compound & space group & system & functional & remark & electron effective mass [electron masses] \\
\hline
ordered Hf₀.₅Zr₂.₅N₄ & I4̄ & - & PBEsol & - & 0.58 \\
Sb₂S₃ & R3̄m & isolated sheet, N = 2 layers & LDA & - & 0.14 \\
ordered In₀.₂₅Al₀.₆₂₅Ga₀.₁₂₅As & Imm2 & - & vdW-DF-C09 & - & 0.10 \\
ZrNCl & R3̄m & isolated sheet, N = 2 layers & r2SCAN+rVV10 & - & 0.54 \\
Al3InGa2As6 & P1 & - & PBEsol+D3(BJ) & - & 0.07 \\
Al6As5P & P31m & - & r²SCAN & - & 0.31 \\
ordered SnSe₁.₂₅S₀.₇₅ & Cm & isolated sheet, layer number N = 1 & r2SCAN+D3(BJ)-ATM & doubtful & 0.33 \\
HfZrTiS₆ & R3 & isolated sheet, N = 2 layers & PBE+D3(BJ) & - & 0.52 \\
InAl2PAs2 & I-4m2 & - & PBEsol & - & 0.11 \\
SnS₂ & Fdd2 & - & PBEsol & - & 0.29 \\
Cd2Al3GaS8 & C2 & - & PBEsol & - & 0.25 \\
2H-WSSe & P6₃mc & isolated sheet, N = 3 layers & PBE+D3(BJ) & - & 0.59 \\
AlIn₅WO₁₂ & P1 & - & TPSS & - & 0.28 \\
HfSSe & P21/m & sheet, 1 layer & rev-vdW-DF2 & doubtful & 0.40 \\
Sn3Ge6SeS5Te3 & P31m & - & GLLB-SC & - & 0.27 \\
Bi₃SbTe₆ & Cm & isolated sheet, layer number N = 1 & LDA & - & 0.09 \\
ordered BaI₀.₂₅Cl₁.₇₅ & Pm & - & PBEsol & - & 0.66 \\
ordered Mg₀.₇₅Zn₀.₂₅Se & P4̄3m & - & mBJ & - & 0.25 \\
ordered Cd₀.₄Zn₀.₆S₀.₆Se₀.₄ & R3m & - & PBE & - & 0.13 \\
NaAgPdH4 & I-4m2 & - & RPBE & - & 0.33 \\
Bi₂TaSbO₈ & Immm & - & PBE & doubtful: the gap is so narrow that the bands may be inverted & 0.38 \\
Ba₂CaPbZr₄O₁₂ & I4/mmm & - & WC & - & 0.50 \\
brucite (MgH₂O₂) & - & isolated sheet, N = 2 layers & rev-vdW-DF2 & - & 0.80 \\
ScInSi₂O₇ & C2 & - & r²SCAN & - & 0.53 \\
Y2Sc6AlInN10 & Pm & - & PBEsol & doubtful & 0.31 \\
SiGeCO6 & P2 & - & LDA & - & 0.76 \\
ScInGa2O6 & R3 & - & PBEsol & - & 0.29 \\
ordered W₀.₅Mo₀.₅Se₀.₅Te₁.₅ & P2₁/m & isolated sheet, N = 2 layers & rev-vdW-DF2 & doubtful & 0.59 \\
Mo₃Se₂STe₃ & - & isolated sheet & r²SCAN & - & 0.57 \\
ordered BiSbS₁.₅Te₁.₅ & C2/m & - & optB88-vdW & doubtful: the gap is so narrow that the bands may be inverted & 0.15 \\
Rb2Mg2Br3I3 & P-6m2 & - & PBEsol & - & 0.29 \\
ordered ZnS₀.₆Se₀.₂Te₀.₂ & Imm2 & - & LDA & - & 0.12 \\